crystal, symmetry, system, method, remark, result
nonpolar o-phase (Pbcn) Hf₀.₅Zr₀.₅O₂ (001) film with 6 layers of metal ions and vacuum on both sides, -, "5.0 x 5.7 x 5.2 Å reference cell for hkl, interleaved Hf and Zr planes, top and bottom surfaces each with 2 H₂O adsorbed per 28 Å² cell", r²SCAN+rVV10, this method missed its lab check, "surface formation energy (mean of both faces, relative to the crystal and free H2O at 0 K) -0.21 J/m^2; mean H₂O uptake energy per molecule, relative to the adsorbate-free film (negative if downhill) -1.888 eV"
wurtzite-type AlN with scandium substituted on 33.3% of the cation sites, -, "-1% biaxially strained (0001) film, disorder represented by a single Al₃₂Sc₁₆N₄₈ SQS, concerted polarization flip through the flat-layered hexagonal structure", r²SCAN+rVV10, not checked against measurements, polarization switching barrier 299.1 meV per formula unit; energy difference between the reversed and initial states at fixed dopant positions 1.3 meV per formula unit
"one Rh atom on free-standing monolayer 1T-PtSe2 with two Se vacancies, one in each face and as close as they can be", -, -, HSE06+rVV10 on r²SCAN+rVV10 geometries, the same calculation in r2SCAN+rVV10 missed its lab check; a lower state that displaces an atom of the sheet isn't counted, "binding strength at the deepest site, measured from the isolated atom (positive if bound) 4.73 eV; energy at the global minimum site vs. adatom on the pristine sheet -2.25 eV"
wurtzite GaN, P6₃mc, "substitutional P on the N site adjacent to a Ga self-interstitial (P_{N}–Gaᵢ), q = +1", r²SCAN, -, q_Bader(Ga) for one atom 3.0 Å from the defect center 1.33 e; q_Bader(Ga) for one atom 3.1 Å from the defect center 1.59 e; q_Bader(Ga) for one atom 3.2 Å from the defect center 1.57 e; q_Bader(N) for one atom 3.2 Å from the defect center -1.59 e; q_Bader(Ga) for one atom 3.4 Å from the defect center 1.47 e; q_Bader(N) for one atom 3.7 Å from the defect center -1.60 e
amorphous InGaZnO₄ generated with a cooling rate of 270 K/ps, -, "Ga atom (bonded to 4 O; 2.98 Å from the defect) at interstitial H (charge +1; as a hydroxyl; nearest metals In at 2.5 Å, Zn at 2.5 Å, Zn at 2.7 Å, Zn at 2.7 Å and In at 2.7 Å)", LAK on r²SCAN geometries, such values missed their lab check; a learned potential made the glass, ⁷¹Ga QCC (C_Q) 20.2 MHz
"1H-TaS₂ monolayer, free-standing, with one top-side S point vacancy and one Nb atom", -, activated state for permeation through the membrane, rev-vdW-DF2, -, out-of-plane position relative to the sheet centre plane 0.47 Å; QTAIM charge of Nb 0.92 e; m_Hirshfeld(Nb) 0.00 μB; M_tot 0 μB; distance of closest approach between Nb and S atoms 2.39 Å; distance of closest approach between Nb and Ta atoms 2.67 Å
Ge-Ge bond-breaking attack of OH⁻(aq) on the Ge(GeH₃)₂(OH)-GeH₃ cluster model of germanium, -, "associative attack at 1 molar etchant, with 3 more water molecules included explicitly", ωB97M-V/SMD//B3LYP-D4, this method missed its lab check; ωB97M-V's barriers for Ge and SiGe are far above those from measured etch rates, "Δ‡G at 25 °C (greatest increase from the reactants or any preceding local minimum) 84.7 kJ/mol; per-bond log10 TST rate (rate in s⁻¹) for 1 M etchant at T = 25 °C -2.0; log10 k_Eyring (second order, per bond, k in L mol⁻¹ s⁻¹, dilute limit, 25 °C) -2.0"
Si-Si scission by H₃PO₄(aq) (Si model cluster: Si(SiH₃)F₂-SiH₃), -, "associative attack at 1 molar etchant, with 3 more water molecules included explicitly", r²SCAN-D4/SMD//B3LYP-D4, this method missed its lab check; the change with temperature is unreliable, per-bond log10 TST rate (rate in s⁻¹) for 1 M etchant at T = 80 °C -1.3; per-bond log10 TST rate (rate in s⁻¹) for 1 M etchant at T = 160 °C -0.6
wurtzite-type AlN with iron substituted on 16.7% of the cation sites, -, "σ = 0, monodomain, single SQS configuration, Al₄₀Fe₈N₄₈", r²SCAN+rVV10, not checked against measurements; an electronic state is unsure, elastic tensor component C11 376 GPa; elastic tensor component C12 143 GPa; elastic tensor component C13 118 GPa; elastic tensor component C33 356 GPa; elastic tensor component C44 108 GPa
surface reaction AlH₃(N(CH₃)₃)(ads) → AlH₃(ads) + N(CH₃)₃(ads) on RuAl(100) with Al termination, -, -, rev-vdW-DF2, this method puts whole depositions too far uphill, "reaction energy relative to isolated adsorbed species, without coadsorbate interactions 0.11 eV"
beta-Si₃N₄, -, "interstitial Fe (Feᵢ), at the global minimum of its migration energy profile", HSE, the supercell may bias an open shell's anisotropy; not checked against measurements, "lowest principal value of the elastic dipole tensor for q = +1, E_F = E_VBM (positive = expansive) 2.6 eV; intermediate principal double-force moment of the defect (elastic dipole, positive = expansive), charge +1, Fermi level at the top of the valence band 2.6 eV; elastic dipole tensor, max. principal value (q = +1, E_F at VBM, > 0 for expansion) 3.5 eV"
LaNi₂Si₂, I4/mmm, r2SCAN-relaxed structure, PBEsol + Boltzmann transport with a constant mean free path, the same calculation in r2SCAN missed its lab check, 1/(e·abs(mean R_H)) at 295 K 9.97 ×10²² cm⁻³; ratio of Hall mobility to mean free path (in nm) at 295 K 0.559 cm² V⁻¹ s⁻¹
gas-phase dissociative ionization e⁻ + Al(SiMe3)Cl2 → Al(SiMe3)Cl + Cl⁺ + 2 e⁻, -, -, CCSD(T)//ωB97X-D3(BJ), not checked against measurements, thermochemical threshold at 0 K 17.93 eV
reaction H2* + F* → HF* + H* on Si-terminated MnP-type RhSi(011) (axes b < a < c), -, -, rev-vdW-DF2, not checked against measurements, "reaction energy relative to isolated adsorbed species, without coadsorbate interactions 1.06 eV"
gaseous AlH2(tBu)⁻, -, "doublet, anion of: (tert-butyl)dihydridoaluminium", ωB97X-D3(BJ), -, zero-point energy 3.599 eV
gas-phase dissociation GeMe3(CH2tBu) → GeMe3 + CH2tBu, -, -, PBE0-D3(BJ)//ωB97X-D3(BJ), not checked against measurements, bond cleavage energy at 0 K 3.18 eV
aqueous cleavage of the Si-H bond of Si(SiH3)(NH2)(OH)-H (a cluster model of silicon with nitrogen) by HF2⁻, -, "associative attack at 1 molar etchant, with 3 more water molecules included explicitly", DLPNO-CCSD(T)/CBS//B3LYP-D4 plus ωB97M-V/SMD solvation, this method missed its lab check, "product-complex free energy at 25 °C, referenced to the free reactants -100.5 kJ/mol"
Si-O hydrolysis step in acidic wet etching of SiO₂ (modeled by the SiF₃-OSiH₃ cluster) with aqueous H₃O⁺, -, "associative attack at 1 molar etchant, with 3 more water molecules included explicitly", ωB97M-V/SMD//B3LYP-D4, "this method missed its lab check; probably too high, as the hydronium must stay beside the bond", "ΔG(INT3, adduct) vs. separated reactants at 25 °C 58.0 kJ/mol; fourth transition-state free energy with respect to infinitely separated reactants (silicon–oxygen bond cleavage, 25 °C) 64.8 kJ/mol; product-complex free energy at 25 °C, referenced to the free reactants 55.3 kJ/mol"
bixbyite In2O3, Ia-3, "Si on In's site next to interstitial H, charge +2, on the In site with 6 O at 2.13 to 2.23 Å", r²SCAN, "such values missed their lab check, which had only other elements", initial-state In 3d core-level shift ΔE_B with respect to the perfect crystal for the atom at 4.6 Å from the defect centre 0.91 eV
the reaction CH3C(CH2)N* → CH3C(CH)N* + H* on Co(0001), -, -, r²SCAN+rVV10//rev-vdW-DF2, the same calculation in rev-vdW-DF2 missed its lab check, "forward barrier E_a,fwd, referenced to the adsorbed reactant 0.71 eV"
amorphous Ga₂O₃, -, "O atom (bonded to 4 Ga; to 3 Ga without the defect; 3.80 Å from the defect) at an O vacancy holding two H (charge 0; as two H on metals; the missing O was bonded to 3 Ga; nearest metals Ga at 1.7 Å, Ga at 1.9 Å, Ga at 2.1 Å, Ga at 2.9 Å and Ga at 3.2 Å)", r²SCAN, such values missed their lab check; a learned potential made the glass, electric quadrupole coupling constant C_Q of the O-17 nucleus -3.32 MHz; quadrupolar asymmetry 0.71
reaction TiBr* + H* → Ti* + HBr* on Si-terminated C49-TiSi2(021) (axes a < c < b), -, -, optB88-vdW//rev-vdW-DF2, "the same calculation in rev-vdW-DF2 missed its lab check; only an estimate, as no saddle converged", activation barrier from reactants adsorbed at infinite separation 2.46 eV
clean GaAs(110) surface, -, "surface Ga atom (bonded to 3 As, and to Cl of the adsorbate; 0.3 Å below the adsorbate-free surface's top heavy atom) beside the adsorbed product of the step MoO2Cl2 → MoO2Cl* + Cl*, coverage 0.74 × 10¹⁴ cm⁻²", PBEsol ΔSCF on r²SCAN+rVV10 geometries, "its lab check passed, but had no case like this; the product may have lower forms", binding energy offset of the gallium 2p3/2 photoemission peak from the substrate's own peak 0.21 eV
gas-phase reaction NbCl4(OiPr) → NbCl4 + OiPr, -, -, PBE0-D3(BJ), not checked against measurements, "enthalpy of bond dissociation at 298 K 317.3 kJ/mol; ΔrS(298 K, 1 bar) 189 J/(mol K)"
amorphous In-Ga-Zn oxide (In:Ga:Zn = 10:1:1), -, "In atom (bonded to 6 O; 3.80 Å from the defect) at an O vacancy (charge +2; the missing O was bonded to 3 In and 1 Zn; nearest metals Zn at 2.1 Å, In at 2.2 Å, In at 2.3 Å, In at 2.3 Å and Ga at 3.4 Å)", r²SCAN, "not checked against measurements; a learned potential made the glass; without the cell's charged background, about 0.2 eV higher per unit of positive charge; with the core hole its sign may differ", "initial-state In 1s core-level binding energy shift relative to the In average in the defect-free film 0.13 eV; ΔE_B(In 1s, initial state) with respect to the same site in the defect-free cell 0.09 eV"
Cu at the Σ = 9 (114)[11̄0] symmetric tilt grain boundary in bcc Mo, -, "occupying Mo lattice sites, 2.37 solutes per nm²", r²SCAN + Landauer transport, this method missed its lab check on pure metals' clean boundaries; may not be converged, "added area-specific resistance vs. the undoped boundary -0.067 fΩ m²; AR 0.824 fΩ m²; mean electron reflectance 50.3 %; area-normalised Landauer conductance, G/A 0.6105 ×10¹⁵ S/m²"
gas-phase dissociative ionization e⁻ + CoCp(C2H4)2 → CoCp(C2H4) + C2H4⁺ + 2 e⁻, -, -, PBE0-D3(BJ)//ωB97X-D3(BJ), not checked against measurements; the double hybrid and the other functionals disagree, thermochemical threshold at 0 K 10.69 eV
aqueous-phase scission of the germanium–silicon bond in GeH(SiH₃)(OH)-SiH₃ (a molecular model for SiGe) by the HF₂⁻ ion, -, "explicit solvation by 3 extra waters, 1 molar etchant, direct channel, not via an adduct", ωB97M-V/SMD//B3LYP-D4, this method missed its lab check; ωB97M-V's barriers for Ge and SiGe are far above those from measured etch rates, gas-phase electronic contribution to ΔG‡ at 25 °C 19.3 kJ/mol; continuum solvation component of the Gibbs free energy barrier at 25 °C 69.4 kJ/mol; zero-point correction to the Gibbs free energy barrier at 25 °C 0.9 kJ/mol; thermal contribution to the activation enthalpy (excluding zero-point energy) at 25 °C 2.1 kJ/mol; entropy correction (-TΔS) to the Gibbs activation energy at 25 °C 47.5 kJ/mol
CF₄ on bare alpha-Al₂O₃(0001), -, "intact molecule, surface coverage 0.73 nm^-2", r²SCAN+rVV10, -, "surface preparation energy (distortion to the adsorption geometry) 0.07 eV; E_def(adsorbate) 0.11 eV; E_int between the deformed adsorbate and surface -0.63 eV; ΔE_c,nl on adsorption (nonlocal dispersion term) -0.19 eV; change in vibrational zero-point energy (ZPE) due to adsorption 0.02 eV; largest harmonic wavenumber of the adsorbed species 1321 cm^-1"
Ni3B, Pnma, "r2SCAN structure, axes c < a < b", HSE, -, "resistivity–mean free path product for transport along a, constant-λ approximation 15.4 ×10⁻¹⁶ Ω m²; b-axis ρ₀λ figure of merit in the constant-mean-free-path approximation 8.66 ×10⁻¹⁶ Ω m²; product of bulk resistivity and electron mean free path for current along c, with constant mean free path 9.54 ×10⁻¹⁶ Ω m²; ρλ (constant λ, from direction-averaged σ) 10.5 ×10⁻¹⁶ Ω m²"
the Σ29 (423)[11-2] symmetric tilt grain boundary in diamond-cubic Si, -, -, r²SCAN, not checked against measurements, grain boundary energy 0.788 J/m^2; V_exc/A 0.16 Å
a-SiO₂ with 4.1 surface OH sites per nm², -, "band of the bend of OH bonded to Si (mixed with the Si-O stretch of OH bonded to Si; motion of the slab's own bonds; one mode per cell) at the reacting site after the step O-H* + Si(nPr)Cl3 → O-Si(nPr)Cl2* + HCl, in-plane cell area of 1.5 nm²", GGA-PBEsol, "not checked against measurements; one small patch, and a learned potential made the glass; the product may have lower forms; rough, from few k-points", "absolute IR intensity A per cell (E ∥ surface, both directions summed) 34 km/mol"